Within HSE06 + SOC, hole transport in CuC₄ONH₇Cl in C2/m (remark: The holes are so heavy that they may hop rather than move in bands, which the calculation assumes) is found to have a Seebeck coefficient α for a doping density of 1e+18/cm³ at 300 K of 753 μV/K, a Seebeck coefficient α for a doping density of 1e+19/cm³ at 300 K of 555 μV/K, a Seebeck coefficient α for a doping density of 1e+20/cm³ at 300 K of 356 μV/K and a Seebeck coefficient α for a doping density of 1e+21/cm³ at 300 K of 156 μV/K. Within r²SCAN, Ga₂AlSb₃ in I4̄m2 (remark: signs depend on the cell's orientation) is found to have a frequency-doubling coefficient d31 of 196 pm/V. Ba₃ErRu₂O₉ in P6₃/mmc was studied in r²SCAN and HSE06, where its frequency of the strongest IR mode equals 604 cm⁻¹, its intensity of the strongest IR band equals 4148 km/mol, its total integrated IR intensity equals 16530 km/mol and its highest longitudinal-optic (LO) polar mode frequency equals 733 cm⁻¹. Within r²SCAN + SOC, conduction-band electrons in CdIn₂GeN₄ in I4̄2m (remark: The undoped crystal's own electrons and holes change the coefficient by 10 μV/K or more up to 10¹⁸ per cm³ at 600 K and up to 10¹⁸ at 900 K, and the second set's often at heavier doping and lower temperature too. Those values hang on the gap, and on giving electrons and holes the same relaxation time. r2SCAN usually makes a gap too narrow. HSE06 gives these bands a gap of 1.16 eV) is found to have a (PF/τ)_max (300 K) of 0.99 ×10¹⁰ W/(m K² s), a (PF/τ)_max (600 K) of 2.8 ×10¹⁰ W/(m K² s) and a (PF/τ)_max (900 K) of 5.2 ×10¹⁰ W/(m K² s).